Calculated properties

## Na2Ga2Si3GeO12 (space group #1)
PBEsol results
mean Ge–neighbor distance (4 nearest neighbors): 1.753 angstrom

## GeSnSTe (space group #160), (11-20) face, 4.2 Å thick layer
LDA results
ionisation energy: 5.06 eV